Simulation summary

We ran rev-vdW-DF2 on solid Hf(C5H5)2(CH3Se)2 (CH3Se has SMILES C[Se-]) (molecular solid, space group P41212, 4 formula units in the primitive cell) and found that its mean Hf-Se bond length is 2.621 Å, its mean Hf-C bond length is 2.490 Å, its shortest intermolecular Se-H contact is 2.82 Å, its shortest intermolecular C-H contact is 2.78 Å and its shortest intermolecular C-C contact is 3.46 Å.